Simulation summary

Compound	Space group	System	Functional	Specific surface energy [J/m^2]
Na2O4SnZn	I-42m	(101) surface	r2SCAN	0.9